AlAs3In3Sb (space group R3m); MS0; enthalpy of formation -0.26 eV per atom
CoSe2V6 (space group P-62m); PBEsol; enthalpy of formation -0.26 eV per atom
AlCuPt (space group Imm2); r²SCAN+rVV10; enthalpy of formation -0.63 eV per atom
MgZrAuAg (space group F-43m); TPSS (remark: doubtful: it includes the strain energy of another functional's geometry); enthalpy of formation -0.38 eV per atom
Al2H2SSe (space group P1); MACE-MPA-0+D3(BJ) (machine-learned potential); enthalpy of formation -0.55 eV per atom
Rb2CdZnBi2 (space group P-6m2); BEEF-vdW; enthalpy of formation -0.32 eV per atom
RhV2W (space group P4/mmm); PET-OMat-S (machine-learned potential); enthalpy of formation -0.20 eV per atom
AgPt2Zn (space group Pmmm); PBEsol; enthalpy of formation -0.24 eV per atom
La2CuSi (space group Amm2); r²SCAN+SOC; enthalpy of formation -0.50 eV per atom
CoMoPtTa (space group Pmmm); PET-OMat-S (machine-learned potential); enthalpy of formation -0.29 eV per atom
ScBSe3 (space group R-3c); PBEsol; enthalpy of formation -0.76 eV per atom
Cu2Na2SSe (space group Amm2); PBEsol; enthalpy of formation -0.55 eV per atom